Simulation summary

monoclinic LuScCr₄Si₄ (lutetium scandium chromium silicide) in C2/m / DFT (r2SCAN) / density: 5.62 g/cm³ / signed distance to the hull of all other phases (positive above): 3 meV atom⁻¹ / atomisation energy per atom: 4.60 eV per atom / electronic density of states at the Fermi level N(E_F): 0.44 per eV per atom
monoclinic RbNaZn₂Se₃ (rubidium sodium zinc selenide) in C2/m, no spin / DFT (r2SCAN) / atomic volume: 27.2 Å^3/atom
tetragonal Cs₂TlCoICl₅ in I4/mmm / r2SCAN+rVV10 / net spin moment: 0.00 μB per atom
monoclinic NiCo₂SnO₆ (nickel cobalt tin oxide) in C2/m / r2SCAN+U+rVV10 / maximum local moment m_max: 2.71 Bohr magnetons / saturation magnetization: 0.00 T / energy of the lowest non-ferromagnetic order relative to the ferromagnetic state: -185 meV per magnetic atom